Formula & Case & Theory & Remark & Result \\
\hline
the gas-phase reaction Cu(hfac) → Cu + hfac & hfac: hexafluoroacetylacetonato & PBE0-D3(BJ) & not checked against measurements & bond dissociation enthalpy (BDE) at 298 K 353.4 kJ/mol; ΔS_rxn at 298 K and 1 bar 153 J/(mol K) \\
oxygen interstitial (O_i) in a-In-Ga-Zn-O with In:Ga:Zn = 3:1:2 & at a site where it rests at charge 0 as a peroxide ion, with O bonded to Ga at 1.86 Å, In at 2.27 Å, and O bonded to Zn at 2.02 Å, In at 2.32 Å, Fermi level at the conduction band minimum, against ½O2 & HISS & a learned potential made the glass; not checked against measurements, and a related check on crystals missed; one site in one model & formation energy in charge state 0 0.62 eV; formation energy in charge state -2 -1.09 eV \\